DFT results

According to r²SCAN, an O atom (bonded to 3 In and 1 Zn; 3.10 Å from the defect) at an O vacancy (charge 0; the missing O was bonded to 2 In, 1 Ga and 1 Zn; nearest metals In at 1.4 Å, Ga at 1.7 Å, Zn at 2.5 Å, In at 2.5 Å and In at 3.7 Å) in amorphous In-Ga-Zn oxide (In:Ga:Zn = 3:1:1) (remark: such values missed their lab check; a learned potential made the glass) has a quadrupole coupling C_Q of ¹⁷O of 2.35 MHz and a field-gradient asymmetry η of 0.76.